Task: estimate the SevenNet-0 (machine-learned potential) result for TiMnCo4Pb2 (P4/nmm) (remark: without LO-TO splitting).
Answer: top optical phonon 202 cm⁻¹

Q: What does r²SCAN give for In6AlN7 (I4/mmm)?
A: The density is 7.953 g/cm³, the mean distance to the nearest neighbour is 2.218 Å, the lattice constant a is 3.256 Å, the lattice constant c is 32.06 Å and the mean distance from the In site to its 6 nearest neighbours is 2.311 Å.

Q: What does GGA-PBEsol give for a sheet of ZrS2 (on the lattice of SnS2)?
A: The mean electron mass is 0.47 electron masses.

Q: What does MACE-MPA-0+D3(BJ) (machine-learned potential) give for MgGa2Se2S2 (C2)?
A: The energy of formation is -0.89 eV per atom.

Q: What does HSE12 give for C5N4 (R3c) (+3% equibiaxial strain in (11-20), other strain components zero)?
A: The onset of strong absorption (10 per μm) is 8.411 eV, the reflectance at 589 nm is 5.532 %, the refractive index at 589 nm is 1.615, the extinction coefficient at 589 nm is 0.000, the refractive index at 193 nm is 1.843 and the extinction coefficient at 193 nm is 0.000.

Q: What does MS1 give for Hf6CrSn2 (P-62m) (biaxially strained by +3.6% in the (10-10) plane)?
A: The calculated band gap is 0.00 eV.

Q: What does r²SCAN give for CaFe2C2 (I4/mmm)?
A: The volume is 11.8 Å³ per atom.

Task: estimate the LDA result for TiW2 (P6_3/mmc).
Answer: density of states within about 0.4 eV of the Fermi level 0.601 states/eV per atom

Q: What does rVV10 give for C4H4I2ZnN2 (Imma)?
A: The longest distance from C to its first shell of neighbours is 1.088 Å.

Task: estimate the GGA-PBEsol result for Fe5Ga2Si (I4/mmm).
Answer: lattice constant a 3.934 Å, lattice constant c 11.29 Å, density 8.492 g/cm³, mean distance to the nearest neighbour 2.393 Å, shortest distance from Si to its first shell of neighbours 2.372 Å and longest distance from Si to its first shell of neighbours 2.372 Å

Q: What does GGA-PBEsol give for Cr2Pt3 (I4/mmm)?
A: The volume is 13.5 Å³ per atom.

Task: estimate the r²SCAN+rVV10 result for PbCdSTe (I-4m2).
Answer: density of states within about 0.2 eV of the Fermi level 0.053 states/eV per atom